With AM05, we obtain for MnNbP2 [P-3m1, trigonal] (P = 1.5 GPa) a DOS near EF (about ±0.2 eV) of 0.559 states/eV per atom, an avg. Fermi velocity vF of 3.256 10⁵ m/s, a spin polarisation in the vicinity of the Fermi level of -2.82 % and a maximum spin magnetic moment on a single atom of 1.679 Bohr magnetons. Calculations on TiMoRu2 [P4/mmm, tetragonal] (uniaxially strained by +3% along [001], zero transverse strain) with DFT (PBE) yield a DOS near EF (about ±0.2 eV) of 0.797 states/eV per atom, an avg. Fermi velocity vF of 4.297 10⁵ m/s and a stress along the uniaxial loading direction (positive for tension) of 9.251 GPa. Calculations on iron palladium [R-3m, rhombohedral] with DFT (PBE) yield a DOS near EF (about ±0.2 eV) of 0.916 states/eV per atom, an avg. Fermi velocity vF of 3.718 10⁵ m/s, a spin polarisation in the vicinity of the Fermi level of -69.34 %, a maximum spin magnetic moment on a single atom of 2.929 Bohr magnetons, a Drude plasma energy ħω_p averaged over directions of 6.284 eV and an ωp (basal plane) of 6.645 eV. Measurements on FePd (CuAu (L1_0) type, ordered, P4/mmm) find an ordered moment of 2.9 μB (for Fe, extrapolated to 0 K, neutron diffraction and magnetization). With rVV10, we obtain for ScBN2 [P-6m2] (on the lattice of AlBN2) a DOS near EF (about ±0.2 eV) of 0.444 states/eV per atom. Calculations on Sn2Si3CGe4 [Imm2, orthorhombic] (-1% (001) biaxial strain) with r2SCAN meta-GGA yield a DOS near EF (about ±0.2 eV) of 0.094 states/eV per atom, an energy difference ΔE with respect to the unstrained lattice of 2.152 meV per atom and an average in-plane normal stress (+ tensile, − compressive) of -1.545 GPa. With DFT (PBEsol), we obtain for Zr2CB [P4/mmm, tetragonal] (fixed Zr2CN cell) a DOS near EF (about ±0.2 eV) of 0.313 states/eV per atom, an avg. Fermi velocity vF of 7.416 10⁵ m/s, a GH of 153.6 GPa, an aggregate Young's modulus Y (VRH) of 390.2 GPa, an elastic stiffness c11 of 473.2 GPa and an elastic stiffness c12 of 251.4 GPa. With DFT (PBEsol), we obtain for Sr2BiNbO6 [P4/mmm] a DOS near EF (about ±0.2 eV) of 0.139 states/eV per atom. With DFT-LDA, we obtain for NbTa2 [P-3m1, trigonal] a DOS near EF (about ±0.2 eV) of 1.317 states/eV per atom. Calculations on Li4CaHgSn2 [R-3m, rhombohedral] with DFT (PBE) yield a DOS near EF (about ±0.2 eV) of 0.359 states/eV per atom. Calculations on CrSeTe [P3m1, trigonal] (shear strain of +0.75% between the [0001] and [11-20] directions) with optB88-vdW yield a DOS near EF (about ±0.2 eV) of 0.531 states/eV per atom, an avg. Fermi velocity vF of 4.354 10⁵ m/s, a spin polarisation in the vicinity of the Fermi level of 48.63 %, a maximum spin magnetic moment on a single atom of 2.895 Bohr magnetons, an energy difference ΔE with respect to the unstrained lattice of 0.045 meV per atom and a τ of 0.086 GPa. Calculations on SiSn [R3m, rhombohedral] with PBE+rVV10L yield a DOS near EF (about ±0.2 eV) of 0.135 states/eV per atom. With DFT (PBEsol), we obtain for AgCu [P3m1, trigonal] (-1.5% (11-20) biaxial strain) a DOS near EF (about ±0.2 eV) of 0.285 states/eV per atom, an avg. Fermi velocity vF of 11.08 10⁵ m/s and an average in-plane normal stress (+ tensile, − compressive) of -2.567 GPa. With SCAN, we obtain for B2 ruthenium monosilicide a DOS near EF (about ±0.2 eV) of 0.111 states/eV per atom. Calculations on WC [P63mc] (on the lattice of WN) with PW91 (remark: doubtful) yield a DOS near EF (about ±0.2 eV) of 0.239 states/eV per atom and an avg. Fermi velocity vF of 3.690 10⁵ m/s. Calculations on beta-LiAl [Fd-3m] (+3% uniaxial strain along [001], other dimensions held) with PBE+D3(BJ) yield a DOS near EF (about ±0.2 eV) of 0.158 states/eV per atom, an avg. Fermi velocity vF of 5.963 10⁵ m/s, an energy difference ΔE with respect to the unstrained lattice of 3.013 meV per atom and a stress along the uniaxial loading direction (positive for tension) of 2.118 GPa. Calculations on Cs2DyCuCl6 [Fm-3m] with DFT-LDA yield a DOS near EF (about ±0.2 eV) of 1.800 states/eV per atom, a spin polarisation in the vicinity of the Fermi level of -99.91 % and a maximum spin magnetic moment on a single atom of 4.726 Bohr magnetons. Calculations on Ag4InGe [P-6m2, hexagonal] with DFT (PBEsol) yield a DOS near EF (about ±0.2 eV) of 0.338 states/eV per atom. Calculations on Pd5NiGe3 [Amm2] (-1.6% biaxial strain in the (001) plane) with BLYP yield a DOS near EF (about ±0.2 eV) of 0.236 states/eV per atom. Calculations on TiSn2Se6 [R-3, rhombohedral] with rev-vdW-DF2 yield a DOS near EF (about ±0.2 eV) of 0.473 states/eV per atom. With WC, we obtain for MoSiC2 [P-4m2, tetragonal] (+2% (001) biaxial strain) a DOS near EF (about ±0.2 eV) of 0.670 states/eV per atom and an avg. Fermi velocity vF of 3.890 10⁵ m/s. With SCAN, we obtain for W2CuAl5 [P4/mmm, tetragonal] (+0.8% (110) biaxial strain) (remark: doubtful) a DOS near EF (about ±0.2 eV) of 0.099 states/eV per atom. Calculations on LiNbNCl [P-6m2, hexagonal] (P = 12 GPa) with DFT (PBE) yield a DOS near EF (about ±0.2 eV) of 0.479 states/eV per atom. With DFT (PBEsol), we obtain for BaSnNb2O6 [P4/mmm, tetragonal] (-1% (001) biaxial strain) a DOS near EF (about ±0.2 eV) of 0.305 states/eV per atom and an average in-plane normal stress (+ tensile, − compressive) of -4.263 GPa. With DFT (PBE), we obtain for ScGaAl2Sb4 [P4/mmm, tetragonal] a DOS near EF (about ±0.2 eV) of 0.504 states/eV per atom. With DFT (PBE), we obtain for elemental tin [Imma, orthorhombic] a DOS near EF (about ±0.2 eV) of 0.500 states/eV per atom and an avg. Fermi velocity vF of 12.26 10⁵ m/s. With r2SCAN+rVV10, we obtain for CSi3 [P3m1, trigonal] (-0.5% (0001) biaxial strain) a DOS near EF (about ±0.2 eV) of 0.156 states/eV per atom. With r2SCAN meta-GGA, we obtain for PtHg3Se3Te [P4/mmm, tetragonal] (remark: doubtful) a DOS near EF (about ±0.2 eV) of 0.495 states/eV per atom. Calculations on an atomically thin sheet of ZrSeTe (isotropic in-plane strain of +1%) with PW91 (remark: doubtful) yield a DOS near EF (about ±0.2 eV) of 0.171 states/eV per atom. With DFT (PBE), we obtain for PtPdSi4 [R-3m] (+4.5% shear strain between [1-100] and [0001]) a DOS near EF (about ±0.2 eV) of 0.432 states/eV per atom and a τ of -0.422 GPa. With r2SCAN meta-GGA, we obtain for platinum monogermanide [P6_3/mmc, hexagonal] a DOS near EF (about ±0.2 eV) of 0.407 states/eV per atom and an avg. Fermi velocity vF of 8.276 10⁵ m/s. Calculations on FeB-type TiSi [Pnma] (-1.6% uniaxial strain along [010]) with LAK yield a DOS near EF (about ±0.2 eV) of 0.269 states/eV per atom. Calculations on 1T-platinum(IV) selenide with PBE+D3(BJ) yield a DOS near EF (about ±0.2 eV) of 0.246 states/eV per atom and an avg. Fermi velocity vF of 4.807 10⁵ m/s.